Q: What does r²SCAN shifted to the HSE06 gap give for ZnAgF3 (R-3)?
A: The refractive index at long wavelengths is 1.60, the electronic permittivity is 2.56, the refractive index at 589 nm is 1.62, the birefringence at long wavelengths is 0.004, the birefringence at 589 nm is 0.003 and the Abbe number is 45.

Task: estimate the r²SCAN shifted to the HSE06 gap result for Ba7H12I2 (P-6).
Answer: onset of direct absorption at 1 per μm 4.27 eV, calculated onset above band gap 0.18 eV, onset of direct absorption at 10 per μm 4.63 eV, direct absorption at 589 nm 0.00 per μm and efficiency of an ideal solar cell 0.5 μm thick by direct absorption 0.0 %